intermetallic ScCoNiSn (space group F-43m) was studied in r2SCAN meta-GGA, where its magnetization equals 0.38 T and its degree of spin polarisation at the Fermi energy equals 48 %.

Within r2SCAN meta-GGA, Sc2Co5P3 (space group Cmc21) is found to have a magnetization of 0.28 T and a degree of spin polarisation at the Fermi energy of 31 %.